Fe₄Co₄Ni₅ (space group #87) / r2SCAN meta-GGA / m(Fe): 3.04 μ_B / m(Co): 1.90 μ_B
Fe₂Al (space group #141) / r2SCAN meta-GGA / m(Al): -0.13 μ_B
Li₈PuO₆ (space group #148) / r2SCAN meta-GGA / m(Pu): 3.57 μ_B
BaZnVF7 (space group P21/c) / r2SCAN+U / m(V): 1.50 μ_B
Rb₃ReF₈ (space group #186) / r2SCAN meta-GGA / m(Re): 0.97 μ_B
VCo3Pt12 (space group P4/mmm) / r2SCAN meta-GGA / m(V): 1.38 μ_B
CrSnTe3 (space group P21/m) / r2SCAN+rVV10 / m(Cr): 3.20 μ_B
K₃Pu₃GeS₈ (space group #166) / r2SCAN+rVV10 / m(Pu): 4.37 μ_B / m(Ge): -0.10 μ_B